First-principles data

RuTi (Pm-3m), bound O–vacancy pair, with the vacancy on the Ru site,, O coordinated by 1 Ru and 4 Ti by PBEsol on rescaled r²SCAN geometries (remark: not checked against measurements) -> vacancy trapping energy of interstitial oxygen neglecting zero-point energy (positive when trapping is favorable) 2.54 eV, zero-point-corrected vacancy binding energy E_bind of interstitial O (ZPE from r2SCAN, positive when binding is favorable) 2.54 eV